Simulation summary

r2SCAN run on VAl2 (space group I4_1/amd, #141) finished: unscreened Drude ħω_p = 2.51 eV, lowest principal unscreened plasma frequency = 1.75 eV, lowest plasmon energy ħω_pl = 17.78 eV, solar absorptivity of the opaque material = 45 %, T_vis of a 10 nm film = 29 %, width of the hyperbolic region = 0.00 eV
r2SCAN run on LuCu2Si2 (space group I4/mmm, #139) finished: unscreened Drude ħω_p = 4.90 eV, lowest principal unscreened plasma frequency = 4.61 eV, lowest plasmon energy ħω_pl = 17.21 eV, solar absorptivity of the opaque material = 46 %, T_vis of a 10 nm film = 28 %, width of the hyperbolic region = 0.00 eV
r2SCAN run on MoPt2 (space group Immm, #71) finished: unscreened Drude ħω_p = 6.07 eV, lowest principal unscreened plasma frequency = 4.39 eV, lowest plasmon energy ħω_pl = 12.70 eV, solar absorptivity of the opaque material = 34 %, T_vis of a 10 nm film = 10 %, width of the hyperbolic region = 0.02 eV
r2SCAN run on Sr3Pt3Al (space group Cmcm, #63) finished: unscreened Drude ħω_p = 2.97 eV, lowest principal unscreened plasma frequency = 2.05 eV, lowest plasmon energy ħω_pl = 11.48 eV, −Re(ε)/Im(ε) at a wavelength of 633 nm = 0.32, solar absorptivity of the opaque material = 44 %, T_vis of a 10 nm film = 48 %
r2SCAN run on Lu7Ni2Te2 (space group Imm2, #44) finished: unscreened Drude ħω_p = 2.18 eV, lowest principal unscreened plasma frequency = 0.89 eV, lowest plasmon energy ħω_pl = 15.11 eV, solar absorptivity of the opaque material = 51 %, T_vis of a 10 nm film = 35 %, width of the hyperbolic region = 0.00 eV
r2SCAN run on ZrTa2Nb3 (space group P4/mmm, #123) finished: unscreened Drude ħω_p = 6.43 eV, lowest principal unscreened plasma frequency = 4.90 eV, lowest plasmon energy ħω_pl = 13.30 eV, −Re(ε)/Im(ε) at a wavelength of 633 nm = 0.48, solar absorptivity of the opaque material = 31 %, T_vis of a 10 nm film = 32 %
r2SCAN run on TiZn13 (space group C2/m, #12) finished: unscreened Drude ħω_p = 4.49 eV, lowest principal unscreened plasma frequency = 3.95 eV, lowest plasmon energy ħω_pl = 12.99 eV, −Re(ε)/Im(ε) at a wavelength of 633 nm = 0.30, solar absorptivity of the opaque material = 30 %, T_vis of a 10 nm film = 14 %
r2SCAN run on SrAu3Ga4 (space group P4/mmm, #123) finished: unscreened Drude ħω_p = 6.10 eV, lowest principal unscreened plasma frequency = 4.54 eV, lowest plasmon energy ħω_pl = 12.89 eV, −Re(ε)/Im(ε) at a wavelength of 633 nm = 0.67, solar absorptivity of the opaque material = 28 %, T_vis of a 10 nm film = 25 %
r2SCAN run on Sr2Ir2GaSn3 (space group Cm, #8) finished: unscreened Drude ħω_p = 3.88 eV, lowest principal unscreened plasma frequency = 2.97 eV, lowest plasmon energy ħω_pl = 13.45 eV, −Re(ε)/Im(ε) at a wavelength of 633 nm = 0.16, solar absorptivity of the opaque material = 47 %, T_vis of a 10 nm film = 38 %
r2SCAN run on SrIr4B4 (space group P4_2/n, #86) finished: unscreened Drude ħω_p = 2.94 eV, lowest principal unscreened plasma frequency = 1.74 eV, lowest plasmon energy ħω_pl = 19.14 eV, solar absorptivity of the opaque material = 52 %, T_vis of a 10 nm film = 26 %, width of the hyperbolic region = 0.08 eV
r2SCAN run on SrAl2 (space group P4/nmm) finished: unscreened Drude ħω_p = 2.56 eV, lowest principal unscreened plasma frequency = 0.90 eV, lowest plasmon energy ħω_pl = 11.71 eV, solar absorptivity of the opaque material = 42 %, T_vis of a 10 nm film = 16 %, width of the hyperbolic region = 0.34 eV
r2SCAN run on BaAuZn2Al (space group I4mm) finished: unscreened Drude ħω_p = 4.41 eV, lowest principal unscreened plasma frequency = 4.26 eV, lowest plasmon energy ħω_pl = 10.42 eV, −Re(ε)/Im(ε) at a wavelength of 633 nm = 0.80, solar absorptivity of the opaque material = 33 %, T_vis of a 10 nm film = 27 %